Computed values

C15 CaAl2 in Fd-3m, (100) surface, ending in Ca over 2 Al and, on the other side, ending in 2 Al over Ca by r2SCAN meta-GGA => average surface energy of the two slab faces 1.09 J/m², isotropic part of the mean tensile surface stress 1.0 N/m